Calculated properties

* SrZn2AlGe (I4mm, No. 107): PET-OMAD-S (machine-learned potential) C44 43.10 GPa, Hill-averaged Poisson ratio 0.229, polycrystalline longitudinal sound velocity 4.534 km s⁻¹, aggregate shear-wave velocity VS 2.689 km s⁻¹, Debye temperature from elastic constants 327.4 K
* Ga3As2Sb (P3m1, No. 156): r²SCAN C44 36.54 GPa, Hill-averaged Poisson ratio 0.238, Vickers hardness (empirical model) 6.071 GPa, polycrystalline longitudinal sound velocity 4.667 km s⁻¹, aggregate shear-wave velocity VS 2.738 km s⁻¹, Debye temperature from elastic constants 309.9 K
* Hf4AgZnN2 (P-6m2, No. 187): PET-MAD-S 1.6 (machine-learned potential) C44 44.98 GPa, Hill-averaged Poisson ratio 0.300, polycrystalline longitudinal sound velocity 4.290 km s⁻¹, aggregate shear-wave velocity VS 2.294 km s⁻¹, Debye temperature from elastic constants 304.4 K
* MgSc2Pd3 (P4/mmm, No. 123): PET-OMat-S (machine-learned potential) C44 45.80 GPa, Hill-averaged Poisson ratio 0.351, polycrystalline longitudinal sound velocity 4.563 km s⁻¹, aggregate shear-wave velocity VS 2.184 km s⁻¹, Debye temperature from elastic constants 281.0 K
* TiTaAuC (R3m): PET-MAD-S 1.6 (machine-learned potential) C44 54.56 GPa, Hill-averaged Poisson ratio 0.324, polycrystalline longitudinal sound velocity 4.483 km s⁻¹, aggregate shear-wave velocity VS 2.286 km s⁻¹, Debye temperature from elastic constants 314.4 K
* In2PBi (I-42d, No. 122): PET-OMAD-S (machine-learned potential) C44 27.06 GPa, Hill-averaged Poisson ratio 0.310, polycrystalline longitudinal sound velocity 3.373 km s⁻¹, aggregate shear-wave velocity VS 1.770 km s⁻¹, Debye temperature from elastic constants 187.9 K
* Ti2MoAl (P4_2/mmc, No. 131): PET-OMAD-S (machine-learned potential) C44 49.33 GPa, Hill-averaged Poisson ratio 0.311, polycrystalline longitudinal sound velocity 6.125 km s⁻¹, aggregate shear-wave velocity VS 3.205 km s⁻¹, Debye temperature from elastic constants 428.2 K
* ordered Ag2S0.5Se0.5 (P4mm, No. 99): BLYP (remark: doubtful: it relaxed to a cell whose proportions differ from the given one's by over 8%) C44 -0.18 GPa
* GeSb4Se7 (P-3m1, No. 164): LDA C44 40.98 GPa, Hill-averaged Poisson ratio 0.231
* Be3Zn3SeTe5 (P3m1, No. 156): PET-MAD-S 1.6 (machine-learned potential) C44 26.70 GPa, Hill-averaged Poisson ratio 0.252, polycrystalline longitudinal sound velocity 4.218 km s⁻¹, aggregate shear-wave velocity VS 2.430 km s⁻¹, Debye temperature from elastic constants 275.9 K
* CaAg2Zn2 (I4/mmm, No. 139): SevenNet-l3i5 (machine-learned potential) C44 18.40 GPa, Hill-averaged Poisson ratio 0.420, polycrystalline longitudinal sound velocity 3.478 km s⁻¹, aggregate shear-wave velocity VS 1.290 km s⁻¹, Debye temperature from elastic constants 158.5 K
* PbAl2HfSe6 (R-3, No. 148): MACE-MPA-0+D3(BJ) (machine-learned potential) C44 15.51 GPa, highest phonon frequency at q = 0 for the cell used in the calculation 275.2 1/cm, Hill-averaged Poisson ratio 0.276, polycrystalline longitudinal sound velocity 3.513 km s⁻¹, aggregate shear-wave velocity VS 1.953 km s⁻¹, Debye temperature from elastic constants 218.0 K
* Pt3Pd5 (R-3m, No. 166): PET-OMAD-S (machine-learned potential) C44 41.95 GPa, Hill-averaged Poisson ratio 0.396, polycrystalline longitudinal sound velocity 4.360 km s⁻¹, aggregate shear-wave velocity VS 1.809 km s⁻¹, Debye temperature from elastic constants 249.0 K
* LaScP (I4/mmm): PET-OMAD-S (machine-learned potential) C44 23.93 GPa, Hill-averaged Poisson ratio 0.269, polycrystalline longitudinal sound velocity 4.917 km s⁻¹, aggregate shear-wave velocity VS 2.764 km s⁻¹, Debye temperature from elastic constants 324.2 K
* ordered In1.5Al0.5O3 (R-3, No. 148): MACE-MPA-0 (machine-learned potential) C44 66.50 GPa, Hill-averaged Poisson ratio 0.310, polycrystalline longitudinal sound velocity 6.270 km s⁻¹, aggregate shear-wave velocity VS 3.293 km s⁻¹, Debye temperature from elastic constants 475.7 K
* MgAu2ZnIn (P3m1, No. 156): PET-MAD-S 1.6 (machine-learned potential) C44 15.84 GPa, Hill-averaged Poisson ratio 0.361, polycrystalline longitudinal sound velocity 3.388 km s⁻¹, aggregate shear-wave velocity VS 1.580 km s⁻¹, Debye temperature from elastic constants 196.6 K